[r2SCAN] orthorhombic Pd5Al6 (Immm, orthorhombic): bulk modulus B = 152 GPa
[RPBE] orthorhombic MgCoGa2 (Cmcm, orthorhombic), (010) surface: DFT (RPBE) adsorption energy for N* = -0.03 eV
[r2SCAN] rhombohedral Ba2CaC6O6N6 (R-3, rhombohedral): theoretical density = 3.63 g cm⁻³, energy above the lowest-energy combination of other phases = -16 meV per atom, atomisation energy per atom = 6.03 eV/atom
[RPBE] L12 ZrIr3 (Pm-3m), (111) surface: ΔE_CO* (RPBE) = -2.125 eV